{"formula": "Zr6ZnTe2", "sg": "P-62m, hexagonal", "case": "(10-10)-oriented surface", "xc": "the study of adsorption in BEEF-vdW (on RPBE's structures)", "BEEF-vdW ensemble uncertainty in the H adsorption energy [eV]": 0.08}
{"formula": "L12 Fe3Ge", "case": "(111)-oriented surface", "xc": "the study of adsorption in BEEF-vdW (on RPBE's structures)", "BEEF-vdW ensemble uncertainty in the H adsorption energy [eV]": 0.07, "BEEF-vdW ensemble uncertainty in the O adsorption energy [eV]": 0.20, "BEEF-vdW ensemble standard deviation of E_ads(H) − E_ads(O) [eV]": 0.19}
{"formula": "Sc3MnC4", "sg": "Immm", "case": "(001) surface", "xc": "the study of adsorption in BEEF-vdW (on RPBE's structures)", "BEEF-vdW ensemble uncertainty in the H adsorption energy [eV]": 0.10, "BEEF-vdW ensemble uncertainty in the N adsorption energy [eV]": 0.12, "BEEF-vdW ensemble standard deviation of E_ads(H) − E_ads(N) [eV]": 0.14}
{"formula": "Cu3SbS4", "sg": "P-43m", "case": "(110) surface, slab: large", "xc": "the study of adsorption in BEEF-vdW (on RPBE's structures)", "BEEF-vdW ensemble uncertainty in the H adsorption energy [eV]": 0.12}